- SiBr2I2(a) → SiBrI2(a) + Br(a) on the Si-terminated (112) face of the tetragonal polymorph of MoSi2: optB88-vdW//rev-vdW-DF2 (remark: not checked against measurements; an adsorbate has partly split) reaction energy with each species adsorbed separately -0.51 eV
- electron ionization of gaseous Ir(SiH3)(CO)2 with neutral loss of Ir(CO)2 to leave SiH3⁺ and 2 free electrons: ωB97M-V//ωB97X-D3(BJ) (remark: not checked against measurements; includes a large, rough spin-orbit shift) 0 K thermochemical limit for the reaction 10.67 eV
- amorphous In-Ga-Zn oxide (In:Ga:Zn = 2:3:1), O atom (bonded to 3 In and 1 Zn; 3.65 Å from the defect) at an O vacancy holding two H (charge +2; as one H on metal and a hydroxyl; the missing O was bonded to 2 In, 1 Ga and 1 Zn; nearest metals Ga at 1.8 Å, In at 2.2 Å, Zn at 2.5 Å, In at 2.5 Å and In at 3.6 Å): DFT (r2SCAN) (remark: not checked against measurements; a learned potential made the glass; without the cell's charged background, about 0.2 eV higher per unit of positive charge; with the core hole its sign may differ) initial-state chemical shift of the O 1s binding energy from its mean in the defect-free film -0.21 eV, initial-state chemical shift of the O 1s XPS binding energy from the same atom's defect-free value 0.40 eV
- the gas-phase ion-pair formation e⁻ + GeH2Me → GeH2⁺ (as loosely held pieces) + CH3⁻ + e⁻: PBE0-D3(BJ)//ωB97X-D3(BJ) (remark: not checked against measurements) 0 K thermochemical limit for the reaction 11.10 eV
- dissociation of adsorbed CCCHCHCHCC into adsorbed CCCHCCHCC and H on Ru(10-15): harmonic transition-state theory on rev-vdW-DF2 (remark: this method missed its lab check on barriers) base-10 logarithm of the forward reaction rate constant in s⁻¹ at 200 °C 2.3, base-10 logarithm of the forward reaction rate constant in s⁻¹ at 300 °C 4.2, base-10 logarithm of the forward reaction rate constant in s⁻¹ at 400 °C 5.5, log₁₀(k_−1/s⁻¹), reverse step, per site with θ = 1 for each reacting adsorbate, T = 300 °C 1.5
- pristine monoclinic HfO2(001), C atom (bonded to 2 C and N) of intact adsorbed aniline, adsorbed at a surface density of 0.95 × 10¹⁴ per cm²: PBEsol ΔSCF on r²SCAN+rVV10 geometries (remark: not checked against measurements; the surface is metastable, as it has a lower form) ΔBE(C 1s) vs. C bonded to N and 2 C in C6H5NH2(g) 0.12 eV
- interstitial H atom in the vicinity of the a-Al2O3/a-In3GaZn2O8 interface, 6.8 Å from interface 2 in a-In3GaZn2O8, bonded to 1 O for q = +1 and to 1 In + 1 Zn for q = -1: hybrid DFT (HSE06) (remark: one site in one model) net magnetic moment (spin only) in charge state +1 0.00 Bohr magnetons, H–O bond length, the shortest bond of the H atom, in charge state +1 0.994 Å, intrinsic atomic orbital (IAO) partial charge of H in charge state +1 0.36 e
- otherwise H-covered GaN(0001), reaction OH* + H* → H2O(g) (recombinative desorption) at two neighbouring top atoms (Ga-OH and Ga-H), H on three top atoms in four, 1.05 nm² cell: ωB97M-V//r²SCAN+rVV10 (remark: not checked against measurements) reaction energy including product desorption 3.07 eV, energy change of reaction up to the adsorbed products 1.71 eV, product desorption energy 1.36 eV
- gas-phase dissociative ionization e⁻ + nPrNH2 → CH3CH2CH2NH + H⁺ + 2 e⁻, parent molecule: propylamine: B2GP-PLYP-D3(BJ)//ωB97X-D3(BJ) (remark: this method's mean absolute error is over its lab check's limit) 0 K thermochemical limit for the reaction 17.68 eV
- bare Au(111) substrate, ordered monolayer of the thiol C4H10S (R-SH → RS* + ½ H2, R = butyl): r²SCAN+rVV10 on rev-vdW-DF2 geometries (remark: not checked against measurements; without the metal adatoms that real thiolates bind; without the herringbone reconstruction; a small difference, which magnifies errors) reaction energy per additional molecule as coverage goes from 3.92 to 4.58 nm⁻² (negative if favourable) -0.9 eV, reaction energy per additional molecule as coverage goes from 4.58 to 5.49 nm⁻² (negative if favourable) 0.1 eV
- cleavage of iodine from surface-bound NbI2, with NbI and I both staying adsorbed, on NbSi2(10-12) terminated by silicon: harmonic transition-state theory on RPBE//rev-vdW-DF2 (remark: the surface itself rearranges) base-10 logarithm of the forward reaction rate constant in s⁻¹ at 200 °C 13.0, base-10 logarithm of the forward reaction rate constant in s⁻¹ at 300 °C 13.1, base-10 logarithm of the forward reaction rate constant in s⁻¹ at 400 °C 13.1
- beta-Ga2O3, substitutional In impurity at the Ga site (In_Ga), at the 4i position with 6 O nearest neighbours, average bond length 2.00 Å, with elemental reservoirs: r²SCAN with HSE06 band edges (remark: not checked against measurements) midgap formation energy 0.90 eV, equilibrium charge state for a mid-gap Fermi level 0.00 e